- VTlF3 (Pm-3m, cubic): r2SCAN+rVV10 atomic volume 14.3 Å³ per atom